HSE06 ΔSCF on r2SCAN+rVV10 geometries gives a surface Al atom (bonded to F and 4 O, and to Cl of the adsorbate; 1.8 Å below the adsorbate-free surface's top heavy atom) beside intact adsorbed HCl on amorphous Al2O3 with 7.2 F atoms/nm² (coverage = 0.90/nm2) (remark: its lab check passed, but had no case like this; one small patch, and a learned potential made the glass; the surface is metastable, as it has a lower form; a bond of the surface opens) a binding energy offset of the aluminum 2p3/2 photoemission peak from the substrate's own peak of 0.74 eV.